Calculated properties

Mg₂O₈P₂Sr (P3̄) | hybrid DFT (HSE06) | calculated E_g 6.71 eV
NiC2N2SeS (Cm), +1.5% uniaxial strain along [010] | DFT (r2SCAN) | calculated E_g 1.13 eV
CuLa₃Se₇Sn (P6₃), (0001) in-plane biaxial strain of +2.4% | optB86b-vdW | calculated E_g 1.41 eV
Sc3Se2O2 (C2/m) | DFT (r2SCAN) | calculated E_g 0.00 eV
ordered In₀.₇₅Ga₀.₂₅P₀.₇₅As₀.₂₅ (Amm2), (001) in-plane biaxial strain of +3% | hybrid DFT (HSE06) | calculated E_g 0.89 eV
Y2VAu3 (R-3m) | HSE12s | calculated E_g 0.00 eV
O₃Y₂Zr (I4/mmm) | TPSS | calculated E_g 0.00 eV
IrRbS₂ (P3̄m1) | DD-r2SCANH | calculated E_g 2.44 eV